Computed values

1. cubic Pt [Fm-3m], freestanding 0.78-nm-thick (100)-oriented thin film, number of atomic layers: 4, T: 300 K, transport axis: [001]: PBEsol + non-self-consistent spin-orbit coupling (remark: not checked against measurements) conductance per unit width in the ballistic limit (Fermi energy shifted by -0.2 eV) 11.9 G₀/nm, conductance per unit width in the ballistic limit (Fermi energy shifted by -0.1 eV) 12.1 G₀/nm, conductance per unit width in the ballistic limit (Fermi energy shifted by +0.1 eV) 12.6 G₀/nm, conductance per unit width in the ballistic limit (Fermi energy shifted by +0.2 eV) 11.1 G₀/nm
2. the gas-phase dissociation nBuSH⁻ (in loosely held pieces) → CH3CH2CH2CH2S + H⁻, parent molecule: 1-butanethiol: ωB97M-V//ωB97X-D3(BJ) (remark: not checked against measurements; the ion is at best metastable) E_diss at 0 K 2.30 eV
3. gaseous ZnMe(OEt), name: ethoxo(methyl)zinc: ωB97M-V//ωB97X-D3(BJ) (remark: the ion is at best metastable) Zn 4s character of the added electron's orbital in the geometry-optimised anion 41 %, C 2p character of the added electron's orbital in the geometry-optimised anion 11 %, O 2p character of the added electron's orbital in the geometry-optimised anion 5 %, C 2s character of the added electron's orbital in the geometry-optimised anion 5 %, portion of the geometry-optimised anion's extra-electron orbital falling outside the shells occupied in the free atoms 35 %, RMS radius of the excess-electron orbital in the relaxed anion 2.5 Å
4. ferroelectric LiNbO3 [R3c], W on Li's site, in the growth that favours it most, with chemical potentials relative to the elements of 0 eV for W and -2.22 eV for Li: r²SCAN with HSE06 band edges (remark: not checked against measurements) formation energy (charge +4, Fermi level at VBM) -13.30 eV, formation energy (charge +3, Fermi level at VBM) -9.70 eV, formation energy (charge +2, Fermi level at VBM) -6.00 eV, formation energy (charge +1, Fermi level at VBM) -2.18 eV, formation energy (charge 0, Fermi level at VBM) 1.83 eV, formation energy (charge -1, Fermi level at VBM) 5.80 eV
5. Ga-Zn-O in the amorphous phase (Ga:Zn at. ratio 5:1), Ga atom (neighbours O at 1.87, 1.87, 1.94 and 1.95 Å; H at 1.68 Å; nearest metal Ga at 2.83 Å; 1.68 Å from the defect) at an O vacancy holding two H (charge 0; as two H on metals; the missing O was bonded to 2 Ga and 2 Zn; nearest metals Zn at 1.8 Å, Ga at 2.0 Å, Ga at 2.1 Å, Zn at 2.3 Å and Ga at 3.3 Å): LAK ΔSCF on r²SCAN geometries (remark: not checked against measurements; a learned potential made the glass) ΔBE(Ga 2p) relative to the Ga mean in the defect-free film -0.22 eV
6. Si(100) 2×1 with both atoms of every dimer bearing one F, etch step (*Si)2(*SiF)Si• + PF5(g) → (*Si)2(*SiF)SiF + PF4(g) (the dangling bond taking F from PF5), 1.18 nm² supercell: RPBE//r²SCAN+rVV10 (remark: not checked against measurements) E_rxn, isolated reactants to isolated products -0.35 eV
7. zinc and hafnium co-doped AlN, rocksalt phase, at 16.7% and 16.7% of the cation sites, respectively, fully relaxed, single Al32Zn8Hf8N48 SQS: DFT (PBEsol) (remark: not checked against measurements) a 4.202 Å
8. bare Ru(0001) surface, reaction RuO4 → RuO3* + O* at a full inhibitor layer of methanethiol (bound by MeSH → CH3S* + ½ H2; 6.3 per nm²), surface cell area 1.57 nm²: optB88-vdW//r²SCAN+rVV10 (remark: not checked against measurements; other bonds change too; the inhibitors move aside, over an unknown barrier) ΔE, separated reactants → adsorbed products -2.65 eV